DFT results

GGA-PBEsol predicts that Sc$_3$AsS$_2$ (Immm) has a Debye temperature from elastic wave velocities of 482.7 K.
PET-OMat-S (machine-learned potential) gives Fe$_3$CoNi (Cmcm) a Debye temperature from elastic wave velocities of 371.0 K.
GGA-PBEsol predicts that SrGeAs$_2$O$_8$ (C2/m) has a Debye temperature from elastic wave velocities of 442.7 K.
GGA-PBEsol predicts that TiCu$_2$Ga (P4/mmm) has a Debye temperature from elastic wave velocities of 360.4 K.